First-principles data

RPBE run on atomic N adsorbed on bare WC(0001), ending in W, coverage 1.14 per nm² finished: d_min(N_ads-W_surf) = 2.02 Å